Computed values

Ir3MoSc4 [I4/mmm, #139] by DFT-r2SCAN (remark: doubtful) => energy of formation -0.74 eV/atom
Co6Fe4Pd5Pt [P-1, #2] by DFT-HSE06 (remark: doubtful: the cells may differ in a second way, such as a distortion that only some of them made, so their differences needn't come from the stated change) => density of states within about 0.4 eV of the Fermi level 0.350 states/eV per atom, spin polarisation near the Fermi level -35.07 %, largest spin moment on one atom 3.279 μB
nitrogen dioxide [P-1, #2], under an applied pressure of 4.5 GPa by vdW-DF-cx => calculated smallest direct gap 2.301 eV
MnGeCl4 [C2/m] by DFT-HSE06 => largest spin moment on one atom 4.614 μB